First-principles data

crystal & symmetry & case & measured & functional & remark & result \\
\hline
Sn$_2$Ge$_3$SeTe$_4$ & Cm & neutral Va$_\text{Te}$ (site 1 of 4), 30-atom supercell, elemental reference states & - & LDA & - & formation energy 2.63 eV \\
Hf2ZnC & R-3m & - & - & r2SCAN+D3(BJ) & - & average DOS within approximately ±0.2 eV of the Fermi level 0.411 states/eV per atom; Fermi-surface average of v$_F$ 4.475 10⁵ m/s \\
AgAuZr$_2$ & P4mm & (110) facet, 4.9-Å-thick slab & - & PBEsol & - & surface energy σ 1.60 J/m^2 \\
Mg6Ga2N & Fm-3m & - & - & PBEsol & - & average DOS within approximately ±0.2 eV of the Fermi level 0.438 states/eV per atom \\
CdPbHg2Zn2S6 & P1 & - & - & r²SCAN & - & theoretical electronic band gap 1.10 eV \\
Pb$_2$VTi$_5$O & Cm & - & - & LDA & doubtful: it includes the strain energy of another functional's geometry & excess enthalpy over a mechanical mixture of P-3m1 Ti$_6$Pb$_2$O and P-3m1 V$_6$Pb$_2$O -5.026 meV atom⁻¹ \\
FeCo2 & C2/m & (110) surface, 6.8 Å film & - & PBEsol & - & average nearest-neighbor distance ⟨d$_{NN}$⟩ 2.386 Å; slab thickness between the outermost nuclei 5.153 Å; shortest interatomic contact 2.363 Å \\
Sn$_3$TiSAsSe$_6$ & Cm & distant pair & - & HSE06+D3(BJ) & - & average DOS within approximately ±0.4 eV of the Fermi level 0.201 states/eV per atom \\
Ag$_3$Cu$_2$NiIr & Cm & - & - & LDA & doubtful: it includes the strain energy of another functional's geometry & excess enthalpy over a mechanical mixture of Cm IrNiCu$_5$ and Cm IrNiAg$_5$ 57.20 meV atom⁻¹ \\
BiSeI (bismuth selenoiodide) & P2$_1$/m & - & BiSeI (SbSI type, Pnma): band gap = 1.32 eV & HSE06+D3 & - & theoretical electronic band gap 1.92 eV \\
Pt$_2$STe$_3$ & - & neutral Va$_\text{Pt}$ (next to 1 S and 5 Te) in a sheet, 36-atom supercell, elemental reference states & - & HSE06 & doubtful: the cell, or its vacuum, may be too small for this result & formation energy 2.90 eV \\
HfCu2 & P6/mmm & (10-11) surface, 11.2 Å film & - & r2SCAN+SOC & - & vacuum work function 4.26 eV \\
Al$_2$Cu$_9$Ge & P4/mmm & In$_\text{Ge}$, 1 of 4 replaced & - & r²SCAN & - & ΔE$_{sub}$ 0.11 eV \\
IrLa$_3$O$_7$ & Cmcm & - & - & AM05 & - & average DOS within approximately ±0.4 eV of the Fermi level 0.407 states/eV per atom; spin polarization P close to the Fermi level -39.01 %; largest single-site spin moment (m$_{max}$) 1.061 μB \\
In$_6$PtSr$_2$ & P-3m1 & (10-10) facet, 11.2-Å-thick slab & - & HISS+SOC & - & theoretical electronic band gap 0.00 eV \\
2H-gold & - & Cu$_\text{Au}$, 1 of 36 replaced & - & PBEsol & doubtful & average DOS within approximately ±0.4 eV of the Fermi level 0.322 states/eV per atom \\